{"compound": "bcc W Σ3 (112)[1-10] symmetric tilt grain boundary containing Mo solute", "system": "one impurity atom per 0.74 nm²", "method": "PBEsol", "remark": "the same calculation in r2SCAN missed its lab check", "minimum segregation energy over all sites, relative to a substitutional site in bulk W (negative if bound) [eV]": -0.04}